According to r²SCAN+rVV10//rev-vdW-DF2, the reaction RhCp(CO)2* → Rh(CO)2* + (Cp)* on Rh(211) precovered with 7.9 NH per nm² (simulation cell of 1.78 nm² in the surface plane) (remark: the same calculation in rev-vdW-DF2 missed its lab check on clean surfaces' barriers; the slab's lower magnetic state isn't used; the clean surface's value is doubtful) has a transition-state energy relative to that on the clean surface, both referenced to the gas phase of 2.52 eV. According to r²SCAN+rVV10, the polar Pca2₁ phase of Hf0.5Zr0.5O2 with 6.25 cat.% Y and 3.12 cat.% W (zero external stress, random alloy modelled by one Zr15Hf14Y2WO64 SQS) has an effective CN of Y of 6.7, a mean interatomic distance from Y to its bonded neighbors of 2.259 Å, an effective CN of Hf of 6.7, a mean interatomic distance from Hf to its bonded neighbors of 2.132 Å, an effective CN of Zr of 6.7 and a mean interatomic distance from Zr to its bonded neighbors of 2.145 Å. At the HISS level, W on the Al site in corundum (Al2O3) (μ_tot(q = -2) = 1 μB, μ_tot(q = -3) = 0 μB) (remark: one charge is never the lowest (negative U); a lower state was found; such values missed their lab check) shows a vertical optical transition energy for electron ionization at q = -3 of 2.99 eV and a photon energy of vertical emission on hole capture at charge -3, if radiative of 6.46 eV. At the hybrid DFT (HSE06) level, N on the O site in Cu2O [Pn-3m] (μ_tot(q = +1) = 2 μB, μ_tot(q = 0) = 1 μB) (remark: such values missed their lab check) shows an E(q = +1, Req of q = 0) − E(q = +1, Req of q = +1) of 0.07 eV, a S (q = +1, from the q = 0 geometry) of 5.6, a ħω_eff, charge state q = +1, along the +1/0 configuration coordinate of 8 meV, an E(q = 0, Req of q = +1) − E(q = 0, Req of q = 0) of 0.07 eV, a S (q = 0, from the q = +1 geometry) of 5.3 and a ħω_eff, charge state q = 0, along the +1/0 configuration coordinate of 8 meV.